{"compound": "amorphous Si2N2O with 1.7 NH2, 3.4 OH and 3.4 NH per nm²", "system": "reaction N-H* + MoCl5 → N-MoCl4* + HCl at a full inhibitor layer of (dimethylamino)trimethylsilane (bound by SiMe3(NMe2) + H* → SiC3H9* + C2H7N; 2.5 per nm²), 1.18 nm² cell, gas at 10 Pa", "method": "transition-state theory on optB88-vdW//r²SCAN+rVV10", "remark": "not checked against measurements; its edge-sharing tetrahedra may be unusually reactive; one patch of a glass that a learned potential made; the slab has a lower form; with estimated vibrations", "lg(r_net / s⁻¹) per site, competing pathways excluded, T = 250 °C": -3.1, "lg(r_net / s⁻¹) per site, competing pathways excluded, T = 400 °C": -3.1, "lg(r_net / s⁻¹) per site, competing pathways excluded, T = 550 °C": -3.1}